1. LaTa2O6 (space group C2/m): DFT (r2SCAN) modulus of rigidity 65 GPa, Young's modulus of elasticity 168 GPa
2. Tl2Mn3F8 (space group C2/m): r2SCAN+U+rVV10 B_0 43 GPa
3. CaCd2Se2S (space group Cmc2_1): hybrid DFT (HSE06) computed VBM–CBM gap 2.64 eV
4. Sr3GaN3 (space group P6_3/m): DFT (r2SCAN) modulus of rigidity 41 GPa, Young's modulus of elasticity 103 GPa
5. Hf4NiGa (space group P4/mcc), (211) surface, no spin: DFT-PBEsol surface formation energy 1.99 J/m²
6. Pd13B2 (space group P-1), (101) surface: DFT (r2SCAN) surface formation energy 1.59 J/m²
7. thallium zinc phosphate (TlZnPO4) (space group P2_1): hybrid DFT (HSE06) computed VBM–CBM gap 5.13 eV
8. CuSn2As3 (space group Cc): r2SCAN+rVV10 net spin moment 0.00 μB per atom